We ran r²SCAN on Sc5Pt4Sn (space group P4/mmm) and found that its electronic DOS at the Fermi energy is 0.56 per eV per atom. When Hf₆GeAs₃P₂ (space group C2/m, No. 12) is calculated with r²SCAN, the electronic DOS at the Fermi energy is 0.35 per eV per atom. When AlFe₅Hf₂B₂ (space group P4/mbm, No. 127) is calculated with r²SCAN, the electronic DOS at the Fermi energy is 0.61 per eV per atom. When Ni₁₀YCa (space group Pmmm, No. 47) is calculated with r²SCAN, the electronic DOS at the Fermi energy is 0.76 per eV per atom. When SrAu5Si2Bi (space group P4/mmm) is calculated with r²SCAN, the electronic DOS at the Fermi energy is 0.36 per eV per atom. We ran r²SCAN on Al₄AuPtBa₂ (space group Amm2, No. 38) and found that its electronic DOS at the Fermi energy is 0.50 per eV per atom. We ran r²SCAN on Rh₃Mn₃Se₈ (space group R3̄m, No. 166) and found that its electronic DOS at the Fermi energy is 0.22 per eV per atom. We ran r²SCAN on RhPt12Cu3 (space group P4/mmm) and found that its electronic DOS at the Fermi energy is 0.92 per eV per atom. When AgZn2Te3 (space group Cc) is calculated with r²SCAN+rVV10, the electronic DOS at the Fermi energy is 0.44 per eV per atom. We ran r²SCAN on Y2Mn3Al (space group R-3m) and found that its electronic DOS at the Fermi energy is 0.77 per eV per atom. We ran r²SCAN on DyVB4 (space group Pbam) and found that its electronic DOS at the Fermi energy is 0.17 per eV per atom. When CaCo2In3 (space group Cmcm) is calculated with r²SCAN, the electronic DOS at the Fermi energy is 0.39 per eV per atom. When SnZn₂Au₈ (space group C2/m, No. 12) is calculated with r²SCAN, the electronic DOS at the Fermi energy is 0.31 per eV per atom. When ZnGa5Al6 (space group C2/m) is calculated with r²SCAN, the electronic DOS at the Fermi energy is 0.36 per eV per atom. When Sc3Sb2Se (space group Immm) is calculated with r²SCAN, the electronic DOS at the Fermi energy is 0.37 per eV per atom. We ran r²SCAN on Zn₁₀Au₃Ag₃ (space group P6̄2m, No. 189) and found that its electronic DOS at the Fermi energy is 0.18 per eV per atom. We ran r²SCAN on Ni₂HfMg (space group Fm3̄m, No. 225) and found that its electronic DOS at the Fermi energy is 0.63 per eV per atom. We ran r²SCAN+rVV10 on AuCa₆Sb₂ (space group P6̄2m, No. 189) and found that its electronic DOS at the Fermi energy is 0.14 per eV per atom. We ran r²SCAN on Cu₅Pt₆Ti (space group Cmmm, No. 65) and found that its electronic DOS at the Fermi energy is 0.38 per eV per atom. We ran r²SCAN on SnY₄N₃ (space group P6₃/mmc, No. 194) and found that its electronic DOS at the Fermi energy is 0.16 per eV per atom. When Ru₃ZrSc₂Ge₃ (space group Amm2, No. 38) is calculated with r²SCAN, the electronic DOS at the Fermi energy is 0.38 per eV per atom. We ran r²SCAN on Heusler SnVFe₂ and found that its electronic DOS at the Fermi energy is 0.48 per eV per atom. We ran r²SCAN on Pt₃Pd₄Fe (space group Pmmn, No. 59) and found that its electronic DOS at the Fermi energy is 0.79 per eV per atom. We ran r²SCAN on GaAg₂ (space group Cmcm, No. 63) and found that its electronic DOS at the Fermi energy is 0.27 per eV per atom.